Calculated properties

Q: What does DFT (r2SCAN) give for alpha-yttrium?
A: The ΔE<sub>f</sub> is 0.00 eV atom⁻¹.

Task: estimate the DFT (r2SCAN) result for Sc3Ga4 (Immm).
Answer: ΔE<sub>f</sub> -0.64 eV atom⁻¹

Task: estimate the DFT (r2SCAN) result for Rh3Si4 (Pnma).
Answer: ΔE<sub>f</sub> -0.74 eV atom⁻¹

Q: What does r²SCAN+rVV10 give for Pa<sub>2</sub>VS<sub>6</sub> (P2<sub>1</sub>/c)?
A: The ΔE<sub>f</sub> is -1.72 eV atom⁻¹.

Task: estimate the DFT (r2SCAN) result for Nb<sub>4</sub>B<sub>3</sub>C<sub>2</sub> (Cmcm).
Answer: ΔE<sub>f</sub> -0.76 eV atom⁻¹

Q: What does DFT (r2SCAN) give for YFe2Si2 (I4/mmm)?
A: The ΔE<sub>f</sub> is -0.58 eV atom⁻¹.

Q: What does DFT (r2SCAN) give for Y<sub>3</sub>Co (Pnma)?
A: The ΔE<sub>f</sub> is -0.03 eV atom⁻¹.

Task: estimate the DFT (r2SCAN) result for Sc<sub>5</sub>In<sub>2</sub>Si (I4/mcm).
Answer: ΔE<sub>f</sub> -0.57 eV atom⁻¹

Task: estimate the DFT (r2SCAN) result for δ3-molybdenum mononitride.
Answer: ΔE<sub>f</sub> -0.51 eV atom⁻¹
Experimentally, MoN (phase not stated) has a formation enthalpy of -0.363 eV/atom.

Q: What does DFT (r2SCAN) give for θ-copper dialuminide (I4/mcm)?
A: The ΔE<sub>f</sub> is -0.16 eV atom⁻¹.
Experiment gives it a formation enthalpy of -9.75 kcal/mol (298 K).

Task: estimate the r²SCAN+rVV10 result for Ge<sub>2</sub>Te<sub>3</sub> (P-31m).
Answer: ΔE<sub>f</sub> -0.03 eV atom⁻¹

Q: What does DFT (r2SCAN) give for Nb<sub>5</sub>Al<sub>2</sub>C<sub>3</sub> (R-3m)?
A: The ΔE<sub>f</sub> is -0.62 eV atom⁻¹.

Task: estimate the DFT (r2SCAN) result for Y<sub>2</sub>Mo<sub>3</sub>Si<sub>4</sub> (P2<sub>1</sub>/c).
Answer: ΔE<sub>f</sub> -0.69 eV atom⁻¹

Q: What does DFT (r2SCAN) give for LiCu<sub>3</sub> (I4/mmm)?
A: The ΔE<sub>f</sub> is 0.00 eV atom⁻¹.

Q: What does DFT (r2SCAN) give for Y4GaN3 (P63/mmc)?
A: The ΔE<sub>f</sub> is -1.58 eV atom⁻¹.

Task: estimate the r²SCAN+rVV10 result for BaGeS<sub>3</sub> (P2<sub>1</sub>/c).
Answer: ΔE<sub>f</sub> -1.35 eV atom⁻¹